Computed values

Crystal & Space group & Theory & Remark & ΔH_mix relative to CaFe2SiP (I4mm) and CaRu2SiP (I4mm) [meV atom⁻¹] \\
\hline
RuFe3Ca2Si2P2 & C2, monoclinic & mBEEF & doubtful: it includes the strain energy of another functional's geometry & 13.89 \\